First-principles data

Q: What does r2SCAN+rVV10 give for Cs2Er2US6 (C2/m)?
A: The ΔE_f is -2.08 eV atom⁻¹.

Q: What does r²SCAN give for Pd6PtAu3 (Pbam)?
A: The worst-axis ρ_0λ is 16.7 ×10⁻¹⁶ Ω m² and the transport spin polarization is 19 %.

Task: estimate the r²SCAN result for Y8CuAg2 (Cm).
Answer: ΔE_f -0.06 eV atom⁻¹

Q: What does r2SCAN+U give for Cs3MoF8 (I-42m)?
A: The electron band mass is 3.80 m0.

Q: What does r²SCAN give for LaYFe2Ge4 (Pm)?
A: The modulus of rigidity is 44.0 GPa, the Young's modulus is 113 GPa, the ν is 0.29, the density ρ is 6.82 g/cc, the bulk modulus (K) is 88.1 GPa and the universal anisotropy index A^U is 0.30.

Task: estimate the r2SCAN+rVV10 result for NaTl3In2Br6 (C2/m).
Answer: volume 33.6 A^3/atom

Task: estimate the r²SCAN result for Sc3Pd2Ga (P4/mmm).
Answer: average Bader charge of Sc 1.55 e, average Bader charge of Pd -1.63 e and average Bader charge of Ga -1.37 e

Task: estimate the r2SCAN+rVV10 result for Rb2Se (Pnma).
Answer: hole effective mass along [010] 1.5 m0, hole effective mass along the c axis 5.2 m0 and a-axis hole mass m_h,a 7.7 m0

Q: What does r2SCAN+U give for BaCu(SeO3)2 (Pmn21)?
A: The magnetization M is 0.10 μB/atom.

Q: What does HSE06 give for SrInF5 (C2/c)?
A: The computed band gap is 6.85 eV.

Q: What does r²SCAN give for Fr2NaCdF6 (Fm-3m)?
A: The distance between the nearest cadmium and fluorine atoms is 2.16 Å, the distance between the nearest sodium and fluorine atoms is 2.36 Å and the distance between the nearest francium and fluorine atoms is 3.20 Å.

Q: What does r²SCAN give for Sr2Au3AlSn4 (P-4m2)?
A: The free-carrier plasma frequency is 4.41 eV, the rms band velocity at the Fermi level is 8.70 ×10⁵ m/s, the product of resistivity and mean free path is 23.3 ×10⁻¹⁶ Ω m², the smallest intraband plasma frequency is 2.07 eV, the maximum plasma frequency is 5.20 eV and the ρ_0λ along the best axis is 17.1 ×10⁻¹⁶ Ω m².

Task: estimate the r2SCAN+rVV10 result for SnTaS3 (Pnma).
Answer: σ_abs/V for a small spherical nanoparticle in water at λ = 400–700 nm 16 μm²/μm³ and σ_abs/V for a small spherical nanoparticle in water at λ = 700–1350 nm 3.8 μm²/μm³

Q: What does r2SCAN+rVV10 give for NiHfTe (Cmcm)?
A: The free-carrier plasma frequency is 4.36 eV, the rms band velocity at the Fermi level is 5.59 ×10⁵ m/s, the product of resistivity and mean free path is 15.8 ×10⁻¹⁶ Ω m², the smallest intraband plasma frequency is 0.78 eV, the maximum plasma frequency is 7.20 eV and the ρ_0λ along the best axis is 6.21 ×10⁻¹⁶ Ω m².

Task: estimate the r²SCAN result for Eu2PdH6 (I4/mmm).
Answer: magnetization M 1.53 μB/atom

Task: estimate the r2SCAN+U+rVV10 result for Fe(SO4)2 (C2/m).
Answer: magnetization M 0.55 μB/atom